First-principles data

compound; symmetry; case; method; remark; result
ZrSe2Br2; C2/m; Te substituting for Br, 1 in 12; r2SCAN+D3(BJ)-ATM; -; "net spin moment of the cell 1 μB; largest spin moment on one atom 0.538 μB"
Li2O; Fm-3m; Li-site Ir (IrLi), substitution level 1/32; LDA; -; "net spin moment of the cell 2 μB; largest spin moment on one atom 1.298 μB"
La3CrAlS7; P6_3; S-site Se (SeS) (site 1 of 3), substitution level 1/14; N12; doubtful: the moment doesn't fit the electron count, so bands are partly filled on this k-mesh; "net spin moment of the cell 7.503 μB; largest spin moment on one atom 3.201 μB"
Cd5HgS2Se4; P3; Sb substituting for S (next to 3 Cd and 1 Hg), 16.7% Sb; r²SCAN; -; "net spin moment of the cell 1 μB; largest spin moment on one atom 0.234 μB"
Ca4LaB3O10; Cm; O-site Cl (ClO) (site 2 of 6), substitution level 1/20; PBEsol+D3(BJ); -; "net spin moment of the cell 1 μB; largest spin moment on one atom 0.513 μB"
NbPt2; Immm; Nb-site Cr (CrNb), substitution level 1/9; GGA-PBEsol; doubtful; net spin moment of the cell 1.137 μB
ZnCN2; C2; C-site Ga (GaC), substitution level 1/8; r2SCAN+D3(BJ)-ATM; -; "net spin moment of the cell 1 μB; largest spin moment on one atom 0.623 μB"
As2Se3; C2/m; Mn substituting for As (6-fold site), 1 in 12; r²SCAN; -; "net spin moment of the cell 4 μB; largest spin moment on one atom 3.888 μB"
KPO2H2; C2/c; neutral H vacancy, 24-atom cell; LDA; -; net spin moment of the cell 1 μB
In3GaSeS3; Pm; In-site Pb (PbIn) (next to 1 In and 3 S), substitution level 1/12; r²SCAN; -; "net spin moment of the cell 1 μB; largest spin moment on one atom 0.175 μB"
CdInGaO4; Cm; Cu substituting for Cd, 1 in 4; r2SCAN+D4; -; "net spin moment of the cell 1 μB; largest spin moment on one atom 0.681 μB"
Mg3In2Ge3N8; P-4; Al substituting for Ge (site 2 of 2), 1 in 6; rev-vdW-DF2; doubtful; "net spin moment of the cell 0.438 μB; largest spin moment on one atom 0.073 μB"
double perovskite Sr2AlNbO6; -; Al-site Ni (NiAl), substitution level 1/4; r²SCAN; doubtful; "net spin moment of the cell 1 μB; largest spin moment on one atom 1.026 μB"
In3Ga5Se6S2; Pm; Ga-site Si (SiGa) (site 4 of 5), substitution level 1/10; rVV10; doubtful; "net spin moment of the cell 0.111 μB; largest spin moment on one atom 0.019 μB"
BiBr; P-1; Pb substituting for Bi (site 1 of 4), 1 in 16; r2SCAN+D3(BJ); -; "net spin moment of the cell 1 μB; largest spin moment on one atom 0.327 μB"
Na2CdSiSe4; I-4; Si-site Bi (BiSi), substitution level 1/4; TASK; -; "net spin moment of the cell 0.994 μB; largest spin moment on one atom 0.149 μB"
K2HTiF7; P2_1/m; Ti-site Bi (BiTi), substitution level 1/4; BEEF-vdW; -; "net spin moment of the cell 1.001 μB; largest spin moment on one atom 0.245 μB"
zinc-blende BeS; F-43m; Ir substituting for Be, 1 in 27; mBJ; -; "net spin moment of the cell 3 μB; largest spin moment on one atom 1.702 μB"
AgInSe2; R-3m; Ag-site Ni (NiAg), substitution level 1/7; BLYP+U; doubtful: the moment doesn't fit the electron count, so bands are partly filled on this k-mesh; "net spin moment of the cell 2.007 μB; largest spin moment on one atom 1.574 μB"
Ba2Ga4PSe7; P2; dopants on mutually distant sites; r²SCAN; -; "net spin moment of the cell 2 μB; largest spin moment on one atom 0.449 μB; interaction energy of the pair (negative for attraction) -0.003 eV"
beta-CaB4O7; -; Ca-site Sb (SbCa), substitution level 1/4; AK13; -; "net spin moment of the cell 1 μB; largest spin moment on one atom 0.472 μB"
ScOF; P4_12_12; O-site Cl (ClO), doped with 25% chlorine; BEEF-vdW; -; "net spin moment of the cell 1 μB; largest spin moment on one atom 0.294 μB"
MgHfO3; R-3; neutral Mg vacancy (VMg), supercell of 70 atoms; PBEsol+SOC; -; "net spin moment of the cell 1.991 μB; largest spin moment on one atom 0.271 μB; largest orbital moment on one atom, in size 0.003 μB"
YZnGeN3; Cc; Ge-site In (InGe), substitution level 1/6; r²SCAN; -; "net spin moment of the cell 1 μB; largest spin moment on one atom 0.354 μB"